Simulation summary

rhombohedral FrAcS₂ (space group R3̄m, No. 166) by r2SCAN+rVV10 shifted to the HSE06 gap -> static refractive index n(0) 2.09, high-frequency dielectric constant 4.37, real part of the complex refractive index at 589 nm 2.17, optical anisotropy Δn in the long-wavelength limit 0.052, Δn at 589 nm 0.061, Abbe coefficient 17